Calculated properties

Calculations on the reaction O-H* + Si(nPr)Cl3 → O-Si(nPr)Cl2* + HCl (Si(nPr)Cl3 = trichloro(propyl)silane) on amorphous Al2O3 with 7.2 OH per nm² (1.11 nm² cell) with optB88-vdW//r2SCAN+rVV10 (remark: r2SCAN+rVV10 missed its lab check on barriers; a lower path may exist; an adduct forms first, over the path's highest saddle; one patch of a glass that a learned potential made; the slab has a lower form) yield a transition-state energy of an earlier step on adsorption (relative to the separated reactants) of -0.67 eV.